Computed values

Task: estimate the HSE06+D3 result for Sb6SeTe8 (C2/m).
Answer: calculated Eg 0.4 eV

Q: What does DFT-LDA give for a (1 1 0) slab of intermetallic Mo2RhNi (Pmmm) (4.4 Å thick)?
A: The calculated Eg is 0.0 eV.

Task: estimate the HSE result for a (0001) slab of intermetallic Mg2PtSn (P63/mmc) (16.9 Å thick).
Answer: calculated Eg 0.0 eV

Q: What does HSE give for a (1 1 0) slab of intermetallic NbMnFeAl (F-43m) (4.2 Å thick)?
A: The calculated Eg is 0.0 eV.